First-principles data

Ca2Cu3IrSn4 (P-4m2, #115) / r2SCAN / states at Fermi level with spin-orbit coupling 0.44 per eV per atom
MgHf2Pd2 (P4/mbm) / r2SCAN / mean Bader charge (Mg) 1.44 e / mean Bader charge (Hf) 1.43 e / mean Bader charge (Pd) -2.15 e